gallium(III) arsenide (F-43m), in shear on (111) along [1-10], other stresses relaxed; DFT (r2SCAN); stored elastic energy under 1.4% shear deformation 0.5 meV per atom; stored elastic energy under 3.5% shear deformation 3.5 meV per atom; stored elastic energy under 7% shear deformation 13.6 meV per atom; stored elastic energy under 10.5% shear deformation 30.1 meV per atom; stored elastic energy under 14% shear deformation 52.4 meV per atom; stored elastic energy under 17.5% shear deformation 79.9 meV per atom
platinum dialuminide (Fm-3m), fluorite-type structure, in hydrostatic tension; DFT (r2SCAN) (remark: past the first instability in r2SCAN); E_strain at 12% mean linear strain 662.1 meV per atom; E_strain at 14% mean linear strain 844.0 meV per atom; E_strain at 16% mean linear strain 1032.3 meV per atom; E_strain at 18% mean linear strain 1223.0 meV per atom